First-principles data

rhombohedral Np2Ru3Si (No. 166) by r2SCAN → heat of formation -0.6 eV/atom
Al (Fm-3m) by r2SCAN → heat of formation 0.0 eV/atom
weberite-type Y3TaO7 (No. 20) by r2SCAN → heat of formation -3.7 eV/atom
tetragonal Fe4Pt (No. 87) by r2SCAN → heat of formation -0.2 eV/atom